First-principles data

When Ni2Si in Pnma (no deviation from stoichiometry) is calculated with RPBE + transition-state theory with r2SCAN vibrations (remark: the same calculation in r2SCAN missed its lab check on diffusion in compounds; a lower path may exist), the Arrhenius activation energy of the b-axis net-transport diffusion coefficient (not the tracer one) of Si at 300 °C is 2.52 eV, the log10 D_Si (cm²/s) at 100 °C, ∥ b, net transport, not tracer is -36.3, the log10 D_Si (cm²/s) at 300 °C, ∥ b, net transport, not tracer is -24.5 and the log10 D_Si (cm²/s) at 400 °C, ∥ b, net transport, not tracer is -21.2. We ran HSE06 ΔSCF on r2SCAN geometries on an In atom (neighbours O at 2.05, 2.07, 2.19, 2.19 and 2.35 Å; nearest metal In at 3.21 Å; 2.08 Å from the defect) at an O vacancy (charge +2; the missing O was bonded to 1 In and 2 Ga; nearest metals In at 2.1 Å, Ga at 2.6 Å, Ga at 2.7 Å, Zn at 3.2 Å and In at 3.3 Å) in a-InGaZnO (In:Ga:Zn = 2:1:1) (remark: not checked against measurements; a learned potential made the glass; without the cell's charged background, about 0.2 eV higher per unit of positive charge) and found that its ΔE_B(In 3d) with respect to the pristine-film In average is 0.78 eV. When an O atom (bonded to 1 Ga and 3 Zn at 1.92 to 2.05 Å) in a-InGaZnO (In:Ga:Zn = 1:3:6) (pristine, quenched model 1) is calculated with r2SCAN with semicore states (remark: such values missed their lab check; a learned potential made the glass; the sign means little, as η is near 1), the nuclear quadrupole coupling constant C_Q of ¹⁷O is -1.68 MHz. When a Ga atom (bonded to 4 O at 1.77 to 1.87 Å) in amorphous Ga2O3 (defect-free, quenched sample 4) is calculated with r2SCAN (remark: such values missed their lab check; a learned potential made the glass), the NQCC C_Q for Ga-71 is -25.5 MHz and the electric field gradient asymmetry parameter is 0.49. When F on O's site in bixbyite In2O3 in Ia-3 (charge +1, atom: In with 5 O at 2.12 to 2.17 Å and 1 F at 2.29 Å, 2.3 Å from the defect) is calculated with r2SCAN, the ground-state Bader charge of In is 1.95 e and the shift in the QTAIM atomic charge of In from its value in the defect-free crystal is 0.01 e. When tricarbonyl(trimethylenemethane)ruthenium adsorbed on a full inhibitor layer of acetylacetone (enol) (bound by Hacac + OH* → C5H7O2* + H2O; 3.3 per nm²), less one molecule per cell, on amorphous HfO2 with 6.7 OH/nm² (in-plane cell area 1.19 nm², pressure of the gas 10 Pa) is calculated with transition-state theory on ωB97M-V//r2SCAN+rVV10 (remark: not checked against measurements; one patch of a glass that a learned potential made; with estimated vibrations), the log10(θ) at adsorption-desorption equilibrium for the intact molecule, 250 °C, reactions ignored is -8.9. We ran PBEsol on interstitial H in diamond cubic Si in Fd-3m (charge +1) (remark: rough, as it relaxed to another structure than r2SCAN's; that move may be an artifact of one k-point; rough, as its distortion may be an artifact of one k-point) and found that its nearest-neighbor H–Si distance (2 Si atoms) is 1.61 Å, its d(H–Si) for the 3rd nearest Si atom is 2.75 Å, its distance between H and its 4th closest Si neighbour is 2.86 Å and its distance between H and its 5th closest Si neighbour is 2.98 Å. We ran CCSD(T)//ωB97X-D3(BJ) on the gas-phase dissociation Si(OH)2 → Si(OH) + OH (remark: not checked against measurements) and found that its bond cleavage energy at 0 K is 5.37 eV. When a Zn atom (bonded to 5 O; 2.27 Å from the defect) at interstitial H (charge +1; as a hydroxyl; nearest metals Zn at 2.3 Å, In at 2.7 Å, In at 2.7 Å, In at 2.8 Å and Zn at 3.0 Å) in InGaZnO4 quenched into the amorphous state at 3 K ps⁻¹ is calculated with r2SCAN (remark: such values missed their lab check; a learned potential made the glass), the ⁶⁷Zn NMR quadrupolar coupling parameter C_Q is -19.3 MHz and the electric field gradient asymmetry parameter is 0.28. When H2 on C2H5-precovered Ru(0001) (3.9 C2H5/nm²) (in-plane cell area 1.02 nm²) is calculated with r2SCAN+rVV10//rev-vdW-DF2 (remark: the same calculation in rev-vdW-DF2 missed its lab check on clean surfaces; an adsorbed state may be short-lived), the adsorption energy E_ads (negative = bound) is -0.62 eV. We ran r2SCAN+rVV10 on AlCl3 adsorbed on silanol-terminated α-quartz SiO2(0001), 9.7 geminal Si–OH nm⁻² (molecular adsorption, coverage 0.70 nm⁻²) (remark: this method missed its lab check; counts from the monomer, though the vapour can be largely dimers) and found that its adsorption energy (negative if bound) is -1.67 eV. We ran DD-PBE0 + transition-state theory with r2SCAN prefactors on H_i in a-In-Ga-Zn-O (In:Ga:Zn = 2:2:1) (avg. over sites) (remark: a learned potential made the glass; not checked against measurements; in r2SCAN it would probably ionise first at some sites) and found that its log10(k/s⁻¹) of the lowest-barrier metal-to-metal H hop at 100 °C, q = -1 is 4.2, its log10(k/s⁻¹) of the lowest-barrier metal-to-metal H hop at 250 °C, q = -1 is 6.7 and its log10(k/s⁻¹) of the lowest-barrier metal-to-metal H hop at 400 °C, q = -1 is 8.1. We ran scalar-relativistic r2SCAN on a two-atom system of uncharged Cu and Sn in free space (lowest unrestricted SCF solution located) and found that its excess of α over β electrons at an interatomic distance of 0.7 Å is 1, its excess of α over β electrons at an interatomic distance of 0.8 Å is 1, its excess of α over β electrons at an interatomic distance of 0.9 Å is 1, its excess of α over β electrons at an interatomic distance of 1 Å is 1, its excess of α over β electrons at an interatomic distance of 1.1 Å is 3 and its excess of α over β electrons at an interatomic distance of 1.2 Å is 3. When the aqueous-phase Ge–Ge cleavage reaction of GeH(OH)2-GeH3 (a cluster model for Ge) with HF (extra explicit waters: 3, etchant: 1 M, mechanism: associative) is calculated with ωB97M-V/SMD//B3LYP-D4 (remark: this method missed its lab check; ωB97M-V's barriers for Ge and SiGe are far above those from measured etch rates), the Gibbs energy of activation at 25 °C taken as the largest increase from the reactants or any preceding minimum is 141.5 kJ/mol, the log10(k_Eyring/s⁻¹) per bond at 25 °C with 1 mol/L etchant is -12.0 and the log10 of the bimolecular Eyring rate constant per bond (L mol⁻¹ s⁻¹, 25 °C, dilute limit) is -12.0. We ran detailed balance with unit sticking on RPBE//rev-vdW-DF2 on the Al(CH3)2F adsorbate on Rh(111) (remark: the same calculation in rev-vdW-DF2 missed its lab check on binding energies; some starts fell apart, so it may be short-lived) and found that its log10(k_des/s⁻¹) at 200 °C is 10.6, its log10(k_des/s⁻¹) at 300 °C is 11.8 and its log10(k_des/s⁻¹) at 400 °C is 12.6. We ran ωB97M(2)//PBE0-D3(BJ) on the gas-phase reaction Y(Me-amd)3 + H2O → Y(OH)(Me-amd)2 + HMe-amd (Me-amd: N,N'-dimethylacetamidinato) (remark: not checked against measurements) and found that its reaction enthalpy ΔH_r at T = 298 K is 18.5 kJ/mol. When gaseous PF2Cl (name: chlorodifluorophosphine) is calculated with ωB97M-V//ωB97X-D3(BJ), the Cl 3p AO contribution to the ionized MO (vertical ionization) is 32 %, the P 3p AO contribution to the ionized MO (vertical ionization) is 26 %, the P 3s AO contribution to the ionized MO (vertical ionization) is 24 %, the F 2p AO contribution to the ionized MO (vertical ionization) is 16 % and the root-mean-square radius of the orbital emptied on vertical ionisation is 1.7 Å. When a two-atom system of uncharged La and W in free space (lowest electronic state obtained, classical binary collision, repulsive part of the potential only, energy in the centre-of-mass frame) is calculated with scalar-relativistic r2SCAN (remark: not checked against measurements), the elastic momentum-transfer cross section Q_m at 100 eV is 5.48 Å², the elastic momentum-transfer cross section Q_m at 300 eV is 3.69 Å², the elastic momentum-transfer cross section Q_m at 1000 eV is 2.17 Å² and the elastic momentum-transfer cross section Q_m at 3000 eV is 1.23 Å². We ran rev-vdW-DF2 on the band of the bend of CH bonded to two C and Hf (mixed with the C-C stretch of CH bonded to two C and Hf; the 3rd highest in wavenumber of 5 such; 6 modes per cell) at the reacting site after the step N-H* + Hf(MeCp)2Me(OMe) → N-Hf(MeCp)2(OMe)* + CH4 on β-Si3N4(0001) functionalized with NH2 at 6.0/nm² and NH at 6.0/nm² (in-plane cell area of 1.5 nm²) (remark: not checked against measurements; the product may have lower forms) and found that its per-cell infrared absorption intensity for light polarized normal to the surface is 30 km/mol. When IrF on the (211) surface of iridium precovered with 16.4 boron atoms per nm² (in-plane cell area 1.09 nm²) is calculated with r2SCAN+rVV10//rev-vdW-DF2 (remark: the same calculation in rev-vdW-DF2 missed its lab check on clean surfaces), the reaction energy of formation from solid iridium, gaseous HF and gaseous H2 is -0.99 eV and the ΔΔE_ads vs. clean surface (positive = weaker binding) is -0.64 eV. When the point defect Ru_Ti in Pb2ZrTiO6 in R3m is calculated with r2SCAN with HSE06 band edges, the E_ZPL (electron capture, initial charge +1) is 2.03 eV, the E_rel (e⁻ capture at q = +1) is 0.62 eV, the average phonon energy for electron capture in charge state +1 is 75 meV, the lower limit of the Huang-Rhys parameter for electron capture at q = +1 is 8.3, the classical activation energy for non-radiative electron capture by a centre of charge +1 is 0.80 eV and the PL FWHM (300 K, electron capture, initial charge +1) is 0.54 eV. We ran PBE0-D3(BJ)//ωB97X-D3(BJ) on the gas-phase dissociation AlMe2(NEt2) → AlMe(NEt2) + CH3 (remark: not checked against measurements) and found that its bond cleavage energy at 0 K is 3.42 eV. We ran r2SCAN with spin–orbit coupling + Boltzmann transport with a constant mean free path on Mo3Pt2N in P4_132 (at the r2SCAN equilibrium geometry) (remark: the same calculation in r2SCAN missed its lab check) and found that its ordinary R_H at 295 K (low-field limit, negative if electron-like) is -4.78 ×10⁻¹⁰ m³/C. We ran r2SCAN-D4//ωB97X-D3(BJ) on the gas-phase dissociative ionization e⁻ + Sn(NMe2)2 → Sn(NMe2) + NMe2⁺ + 2 e⁻ (remark: not checked against measurements; a ground state's spin is unsure; the ion is taken intact, though it has a lower isomer) and found that its thermodynamic threshold energy at 0 K is 10.96 eV.